Calculated properties

Crystal & Space group & System & Method & Remark & Result \\
\hline
m-HfO$_{2}$ & - & Cu–N complex (Cu$_\text{i}$–N$_\text{O}$), charge -1, spin 1/2, on the O site with 4 Hf at a mean 2.20 Å, about C1 symmetry, nucleus: Hf with 7 O at 2.03 to 2.29 Å, 4.3 Å from the atom with the most spin & PBEsol on HSE06 geometries & hardly checked against measurements for such a metal; this charge is never the stable one; the orbital term is left out, and may be large; the isotropic part lacks core polarization & Hf-177 isotropic HFCC 44.6 MHz; ¹⁷⁷Hf anisotropic hyperfine parameter b (A∥ = a + 2b) 1.41 MHz \\
amorphous In-Zn oxide (In:Zn = 5:1) & - & O atom (bonded to 3 In and 1 Zn; to 2 In and 1 Zn without the defect; 3.25 Å from the defect) at an O vacancy (charge +2; the missing O was bonded to 3 In and 1 Zn; nearest metals Zn at 1.3 Å, In at 2.3 Å, In at 2.4 Å, In at 2.9 Å and Zn at 3.2 Å) & HSE06 on r²SCAN geometries & such values missed their lab check; a learned potential made the glass; includes a lasting rearrangement of the glass & C_Q(¹⁷O) -3.66 MHz \\
a free-standing (001) film of 6 cation layers cut from monoclinic (P21/c) HfO2 & - & 2×1 cell, bare, doped with 2 Dy for Hf and 1 O vacancy per 53 Å² cell, dopants in the second cation layer & LDA on r²SCAN+rVV10 geometries & not checked against measurements; includes a lasting rearrangement of the host & energy of solution per Dy ion, bixbyite Dy$_{2}$O$_{3}$ taken up, monoclinic HfO$_{2}$ given off 0.356 eV per Dy; vacuum-level step change ΔΔE_vac (doped minus undoped, dopant side minus opposite side) 0.54 eV \\
bare NiSi(010), in the setting Pnma, whose b is the shortest axis & - & F atom (in F4Ta; bonded to Ta; one of 3 alike) of reacted TaF5 (split into F4Ta (on Si) and F (on Si)), coverage 0.89 per nm² & RPBE ΔSCF on r²SCAN+rVV10 geometries & its lab check passed, but had no case like this; the thin slab distorts; the surface is metastable, as it has a lower form; other products may be lower & F 1s binding energy (referenced to the Fermi level, calibrated to one measured line) 685.09 eV \\
Co solute at the CSL-matched Ir(111)‖Ti(0001) interface & - & substitutional solute, most open Ir site, 1.02 nm² of interface per solute atom, 16:13 commensurate surface cells, in-plane rotation 13.9°, titanium strained 2.7% and 2.7% & DFT (r2SCAN) & not checked against measurements; an idealized interface, with no sites tried inside the Ti; the interface's composition is only metastable; a lower structure may exist & energy of the segregated solute minus that of the solute on a substitutional site in bulk Ir 0.39 eV \\
gas-phase dissociative ionization e⁻ + Ru(NMe2) → Ru + NMe2⁺ (rearranged) + 2 e⁻ & - & - & CCSD(T)//ωB97X-D3(BJ) & not checked against measurements; an atom's spin-orbit lowering may be too small & thermodynamic threshold energy at 0 K 8.03 eV \\
amorphous In-Ga oxide (In:Ga = 2:1) & - & O atom (bonded to 1 In and 2 Ga; 3.84 Å from the defect) at an O vacancy (charge +2; the missing O was bonded to 2 In and 1 Ga; nearest metals Ga at 2.6 Å, In at 2.6 Å, In at 2.8 Å, In at 3.2 Å and In at 3.4 Å) & DFT (r2SCAN) & such values missed their lab check; a learned potential made the glass; includes a lasting rearrangement of the glass & C_Q(¹⁷O) -3.02 MHz; η$_{Q}$ 0.43 \\
AlP (F-43m) with Be replacing 3.12% of the Al atoms (7.6×10²⁰ cm⁻³) & - & periodically repeated neutral dopants, lattice constants fixed at the undoped r2SCAN values, no SOC & LAK on r²SCAN geometries & the same calculation in HSE06 missed its lab check & calculated bandgap shift of the undoped host with the same number of holes and a uniform compensating background 0.025 eV; m*$_{opt}$ (undoped host + jellium, same hole concentration) 0.674 m0; unscreened plasma frequency ħω_p (undoped host, same hole density, compensating jellium) 1.25 eV \\
amorphous In-Ga-Zn-O (In:Ga:Zn = 1:3:6) & - & O atom (of a hydroxyl; neighbours Zn at 1.98 Å (which has 4 O), Zn at 2.05 Å (4 O), Zn at 2.08 Å (4 O); H at 0.997 Å; 1.0 Å from the defect) at interstitial H (charge +1; as a hydroxyl; nearest metals Zn at 2.4 Å, Zn at 2.4 Å, Zn at 2.5 Å, Ga at 2.6 Å and Zn at 2.6 Å), smeared by 1 eV, energy axis anchored to the peak position measured for ZnO & r²SCAN with half a core hole & such values missed their lab check; a learned potential made the glass & O K-edge onset energy (σ = 0.25 Mb) 533.86 eV; centre of gravity of the oxygen K-edge X-ray absorption spectrum over 528–548 eV 540.49 eV; energy position of peak 1 of 4 in the O K-edge X-ray absorption near-edge structure 536.0 eV; position of the 2nd of 4 oxygen K-edge absorption peaks 538.6 eV; O K-edge XAS peak energy E$_{peak}$ (3rd of 4) 541.2 eV; photon energy of the 4th of 4 absorption maxima at the oxygen K edge 546.4 eV \\
interstitial oxygen in amorphous indium gallium oxide (In:Ga = 3:1) & - & where the defect of charge 0 is a peroxide species, first O coordinated to Ga at 2.07 Å and In at 2.25 and 2.61 Å, second to In at 2.05 and 2.19 Å & HSE06 (relaxed in HSE06) & a learned potential made the glass; not checked against measurements, and a related check on crystals missed; one site in one model; includes a lasting rearrangement of the glass; a lower form of another sort isn't counted & (1-/2-) charge transition level below the CBM 0.83 eV; (1-/2-) charge transition level above the VBM 1.50 eV \\
ordered Mg$_{0.25}$Zn$_{0.75}$Se & P$\bar{4}$3m & Zr on the Mg site (Zr$_\text{Mg}$), ordered phase of the alloy & r²SCAN with HSE06 band edges & less sure for a partly filled d or f shell; the host's gap may be too narrow & (2+/1+) charge transition level above the VBM 1.57 eV; (2+/1+) charge transition level below the CBM 1.07 eV; (1+/0) charge transition level above the VBM 2.37 eV; (1+/0) charge transition level below the CBM 0.27 eV \\
adsorbate-free Ru(0001) surface & - & ordered monolayer of the amine C18H39N (R-NH2 → RNH2*, R = octadecyl), 4.54 molecules/nm², 2 per cell & rev-vdW-DF2 & this kind of calculation missed its lab check; such tilts were far too large & tail tilt ⟨θ⟩ from the surface normal 38.5 ° \\
Al-P bond breaking by HF(aq) in AlP modeled as an AlCl2(H2O)-PH2 cluster & - & 3 further explicit waters, etchant at 1 mol/L, a path on which the metal first binds the new group & LC-ωPBE-D3(BJ)/SMD//B3LYP-D4 & this method missed its lab check; the change with temperature is unreliable; the metal has fewer neighbors than in many solids, so may react far more easily than its film; the metal may hold too few waters; ωB97M-V's barriers on metals are below measured ones & lg(k/s⁻¹) per bond from Eyring theory at 80 °C and c(etchant) = 1 mol/L 4.3 \\
F_O in the TiN(111)/m-HfO$_{2}$(001)/TiN(111) stack & - & interface 1, m-HfO$_{2}$ side, 8.4 Å from the electrode's surface plane, site bonded to 3 Hf, 6.3×10¹³ /cm² & LAK & one site in one model & Bader charge transfer from defect to electrode, in electrons gained by the electrode -0.05; Bader charge of the F atom -0.82 e \\
Ir(111) with a (2×2) O adlayer at quarter-monolayer coverage in fcc hollows & - & band of the bend of CH bonded to two C and Ru (the 2nd highest in wavenumber of 6 such; one mode per cell) at the reacting site after the step RuCp2 → Ru(C5H5)* + C5H5*, lateral cell size 1.0 nm² & DFT-PBEsol & not checked against measurements; the product may have lower forms & surface-normal component of the infrared intensity per cell 0.0 km/mol \\
ordered Ga$_{0.5}$Al$_{0.5}$Sb & P$\bar{4}$m2 & Ta on the Al site (Ta$_\text{Al}$), ordered phase of the alloy & hybrid DFT (HSE06) & - & zero-phonon line (ZPL) for electron capture at q = +1 0.87 eV; Franck–Condon shift for electron capture at charge +1 0.07 eV; photoluminescence peak energy for radiative recombination of a conduction-band electron with the defect in charge state +1 0.81 eV; PL FWHM (300 K, electron capture, initial charge +1) 0.14 eV \\
amorphous In-Ga-Zn-O (In:Ga:Zn = 2:1:3) & - & O atom (bonded to 2 In and 1 Zn; 3.71 Å from the defect) at an O vacancy holding one H (charge -1; as H on metal; the missing O was bonded to 2 In and 2 Zn; nearest metals In at 1.4 Å, In at 2.3 Å, Zn at 2.4 Å, Zn at 3.1 Å and Zn at 3.1 Å) & HSE06 on r²SCAN geometries & such values missed their lab check; a learned potential made the glass; it may ionize in a larger cell; metals trap two of the electrons, and in HSE06 such forms are almost never as stable as charge +1 & C_Q(¹⁷O) 5.30 MHz \\
aqueous cleavage of the Si-H bond of Si-H on the dimer of a nine-atom cage cut from Si(100) and capped with H (a cluster model of silicon) by HF2⁻ with NH4⁺ & - & 3 additional explicit water molecules, 1 M preassociated etchant, associative pathway & ωB97M-V/C-PCM//B3LYP-D4 & this method missed its lab check & Gibbs free energy barrier at 25 °C (largest rise from the reactants or any preceding minimum) 121.8 kJ/mol; log₁₀(k$_{TST}$/s⁻¹) per bond (25 °C, [preassociated etchant] = 1 M) -8.6 \\
adsorbate-free Cu(111) surface & - & ordered monolayer of the alcohol C10H5F17O (R-OH → RO* + ½ H2, R = 1H,1H,2H,2H-perfluorodecyl), 3.64 molecules/nm², 2 per cell & r²SCAN+rVV10 on rev-vdW-DF2 geometries & this kind of calculation missed its lab check; such changes were mostly too negative & work-function modification Δϕ due to the coating 0.72 eV \\
GaN(10-10), with one F on each top Ga and one H on each top N & - & etch step *NH + HI(g) → I (on 1 Ga) + *NH-H (HI splitting its H-I bond), 0.99 nm² cell & HSE06-D3(BJ)//r²SCAN+rVV10 & not checked against measurements & ΔE‡ relative to the adsorbed reactants 2.07 eV; transition-state energy relative to the separated reactants 1.52 eV; reverse activation barrier 0.72 eV; overall activation energy (maximum energy increase from any state to any subsequent state) 2.07 eV \\
hydroxylated α-cristobalite SiO$_{2}$(101) (single silanols, 4.9 OH/nm²) & - & band of the rock of CH3 bonded to Si (the highest in wavenumber of 3 such; 3 modes per cell) at the reacting site before the step O-SiMe3* + SiH2(NEt2)2 → O-SiH2(NEt2)* + SiMe3(NEt2) (earlier: SiMe3(NMe2) binds at O-H and loses NMe2 as HNMe2), lateral cell size 1.6 nm² & DFT-PBEsol & such values missed their lab check in r2SCAN+rVV10 & intensity-weighted ⟨ν̃_harm⟩ 831 cm⁻¹ \\
gaseous MoCl4(NEt2) & - & name: tetrachloro(diethylamido)molybdenum & binary-encounter-Bethe (BEB) theory on G0W0 levels//ωB97X-D3(BJ) & not checked against measurements & peak value of the total electron ionisation cross-section Q$_{ion}$ 33.0 Å²; incident electron energy at maximum ionization cross section 70 eV \\
Co(Me-amd)2 adsorbed on Co/Si-terminated CoSi2(110) & - & Me-amd: N,N'-dimethylacetamidinate & r²SCAN+rVV10//rev-vdW-DF2 & the same calculation in rev-vdW-DF2 missed its lab check on binding energies; may be bound too weakly, as this method favours another spin & G$_{ads}$ (harmonic), 10 Pa, 200 °C -1.72 eV; G$_{ads}$ (harmonic), 10 Pa, 300 °C -1.29 eV; G$_{ads}$ (harmonic), 10 Pa, 400 °C -0.88 eV \\
sapphire (Al$_{2}$O$_{3}$) & - & H–Mg complex (H$_\text{i}$–Mg$_\text{Al}$), μ$_{tot}$(q = +2) = 2 μB, μ$_{tot}$(q = +1) = 1 μB & DD-r²SCAN & it has rearranged away from the named sites; one charge is never the lowest (negative U) & (2+/1+) charge transition level above the VBM 1.56 eV; (2+/1+) charge transition level below the CBM 8.59 eV \\
otherwise unpassivated InP(110) surface & - & reaction H* + H* → H2(g) (recombinative desorption) at two top atoms that face each other across a trough (In-H and P-H), 1.47 nm² slab cell & RPBE//r²SCAN+rVV10 & not checked against measurements & energy change of reaction, final state = separated products -0.31 eV; reaction energy to the adsorbed products, before desorption -0.26 eV; desorption energy E$_{des}$ (gaseous product) -0.04 eV \\
stibnite Sb2S3 & Pnma & Cl on S's site, on the 4c site with 3 Sb neighbours at a mean 2.75 Å & r²SCAN+rVV10 with HSE06 band edges & this method missed its lab check & highest stable charge q 1 e; lower limit of the stable charge states -1 e \\
alpha-quartz GeO2 & P3121 & Hf on Ge's site next to a vacancy of O, charge +1, spin 1/2, about C1 symmetry & DD-PBE0 on HSE06 geometries & this charge is never the stable one & spin population summed over all Ge atoms 0.65 electrons; spin population summed over all Hf atoms 0.00 electrons; spin population summed over all O atoms 0.35 electrons \\
4H-SiC & - & P–B complex (P$_\text{C}$–B$_\text{C}$), 4H polytype, charge +1, spin 1/2, on the quasi-cubic site of C and the quasi-cubic site of C, about C1 symmetry, nucleus: Si with 3 C at 1.88 to 1.89 Å and 1 B at 1.94 Å, 1.94 Å from the atom with the most spin, mean of 2 alike & DD-PBE0 on HSE06 geometries & - & spin density integrated over the atom's Voronoi cell 0.005 electrons \\
NbOI$_{2}$ monolayer (NbOI$_{2}$ structure type) & - & at +4% strain along the metal-oxygen chain axis with the other axis held, in a form with no polar shift, on the polar form's lattice & r²SCAN+rVV10 & not checked against measurements & total energy with respect to the polar structure 350.05 meV per 8-atom cell \\
P42/nmc tetragonal HfO$_{2}$:(La,H), La on 3.12% of cation sites, H on 1.56% of anion sites & - & relaxed lattice parameters and positions (zero stress), one Hf$_{31}$LaO$_{63}$H SQS, no configurational averaging & hybrid DFT (HSE06) & not checked against measurements; the tetragonal cell is distorted, and is tetragonal only on average & calculated band gap E$_{g}$ (counting any defect levels) 6.01 eV \\
H_i near the a-La$_{2}$O$_{3}$/a-SiO$_{2}$ interface & - & 2.4 Å deep in the amorphous SiO$_{2}$ measured from interface #1, number of bonds: 1 to O for charge +1 e, 1 to Si for charge -1 e & hybrid DFT (HSE06) & one site in one model; shallow levels aren't counted; includes a wider rearrangement of the stack & energetically favored charge state with the Fermi level at the top of the valence band of amorphous La$_{2}$O$_{3}$ 1 e; thermodynamically stable charge state for E$_{F}$ at the a-La$_{2}$O$_{3}$ CBM -1 e \\
antipolar Pbca phase of Hf$_{0.5}$Zr$_{0.5}$O$_{2}$ with Ba substituted on 3.12% of the cation sites and 1.56% of the O sites vacant for charge compensation & - & on a (001) polar-phase template at -2% epitaxial strain, in its own energetically favored orientation, one Zr$_{16}$Hf$_{15}$BaO$_{63}$ quasirandom configuration & HSE06 on r²SCAN+rVV10 geometries & not checked against measurements & ΔE relative to the polar Pca2_1 film -45.6 meV per formula unit \\